Computed values

Calculations on jacobsite (MnFe$_{2}$O$_{4}$) with DFT (HSE06) yield an E$_{g}$ (HSE06 starting point for G₀W₀) of 1.62 eV.